| Crystal | Space group | Method | Result |
|---|---|---|---|
| Sn2FeHf6 | No. 189 | r²SCAN | μ_Fe 1.38 μ_B |
| C12H12N2O3 | No. 2 | r2SCAN+rVV10 | compression modulus 16 GPa |
| BiYRb2O4 | No. 10 | r2SCAN shifted to the HSE06 gap+SOC | photon energy at which the direct absorption coefficient reaches 1 μm⁻¹ 3.01 eV; theoretical absorption onset relative to the band gap 0.46 eV; photon energy at which the direct absorption coefficient reaches 10 μm⁻¹ 3.69 eV; α_dir(589 nm) 0.00 per μm; maximum theoretical PV efficiency for a 0.5-micrometer-thick absorber (direct absorption only) 3.6 % |
| RbNdSiC4N8 | No. 82 | r²SCAN | electron DOS effective mass 4.9 mₑ; effective conduction band density of states (300 K) 2.7e+20 per cm³; energy distance from the lowest conduction band to the next 0.46 eV; hole effective mass 4.2 mₑ; hole DOS mass m_dh 6.3 mₑ; effective density of states for holes at T = 300 K 4e+20 per cm³ |
| Co7Fe | No. 47 | r²SCAN | theoretical band gap 0.00 eV |
| Ba4PtAu | P4/mmm | r²SCAN | volume-normalised absorption cross-section of a small spherical particle in water over 400–700 nm 37 μm²/μm³; volume-normalised absorption cross-section of a small spherical particle in water over 700–1350 nm 7.4 μm²/μm³ |
| ScMnAu4 | P4/mmm | r²SCAN | compression modulus 129 GPa |
| Rh6PdPt2 | P42/mnm | r²SCAN | Rh-4d N(E_F) per eV per Rh atom 1.79; Pd-4d N(E_F) per eV per Pd atom 0.93; Pt-5d N(E_F) per eV per Pt atom 1.10 |
| AuAgF3 | No. 14 | r²SCAN | mean atomic volume 14.8 Å³ per atom |
| In3Y2Ca2 | No. 166 | r²SCAN | hyperbolic window width 0.00 eV; ⟨ε_2^inter⟩ (800–2500 nm) 29 |
| NbSr2KO5 | No. 71 | r²SCAN | electron effective mass 1.70 mₑ |
| MgSrBaP2 | No. 36 | r2SCAN+rVV10 | electron DOS effective mass 0.49 mₑ; effective conduction band density of states (300 K) 8.7e+18 per cm³; energy distance from the lowest conduction band to the next 0.93 eV; hole effective mass 0.80 mₑ; hole DOS mass m_dh 1.1 mₑ; effective density of states for holes at T = 300 K 2.9e+19 per cm³ |
| BeCoFeV | No. 216 | r²SCAN | average Bader volume of V 8.8 Å³; average Bader volume of Fe 14.2 Å³; average Bader volume of Co 14.9 Å³; average Bader volume of Be 2.2 Å³ |
| Li6O5PBr | No. 216 | r²SCAN | C11 110 GPa; C12 41.5 GPa; C44 38.9 GPa |
| IrNi3Sr2As4 | No. 115 | r²SCAN | number of 3d electrons per nickel atom in filled states 8.9; DOS-weighted average of E − E_F over occupied Ni 3d states -2.13 eV; number of 5d electrons per iridium atom in filled states 8.2; DOS-weighted average of E − E_F over occupied Ir 5d states -3.02 eV; number of 4s electrons per arsenic atom in filled states 1.7; DOS-weighted average of E − E_F over occupied As 4s states -11.69 eV |
| ZnAu2Ag | No. 71 | r²SCAN | Ag-4d N(E_F) per eV per Ag atom 0.037; Au-5d N(E_F) per eV per Au atom 0.091; Zn-3d N(E_F) per eV per Zn atom 0.005 |